First-principles data

Crystal, Symmetry, Case, Theory, Remark, Result
HfSiO4 (hafnium silicate), "I4_1/amd, #141", uniaxial strain ε = +0.5% along [001], HSE06, -, mean transverse strain -0.153 %
CaPb2Br6 (calcium lead bromide), "R-3m, #166", -, rVV10, -, lowest optical phonon at the zone centre (negative if imaginary) 17.00 cm⁻¹
In2AsSb, P3m1, -, PET-OMAD-S (machine-learned potential), -, volume 31.4 Å³/atom
intermetallic Mg4Pd2GaAl, "P-6m2, #187", -, PBEsol, -, volume 17.8 Å³/atom
AlB2N3, "Imm2, #44", external pressure of 2 GPa, r2SCAN, -, lowest optical phonon at the zone centre (negative if imaginary) 367.7 cm⁻¹; mean lattice thermal conductivity at 300 K 153.1 W/(m K); mean lattice thermal conductivity at 300 K with a single isotope of each element 163.1 W/(m K)
Li2HgSnSeTe3, "Cm, #8", -, MACE-MPA-0 (machine-learned potential), -, lowest optical phonon at the zone centre (negative if imaginary) 29.24 cm⁻¹
intermetallic MgPt2In, "P4/mmm, #123", -, SOGGA, -, energy of formation -0.61 eV/atom
Ba4SbI2Cl3, "Cm, #8", -, PBEsol, "doubtful: differences from other cells or methods may come from unequal k-meshes, smearings or other settings", mean electronic relative permittivity 4.245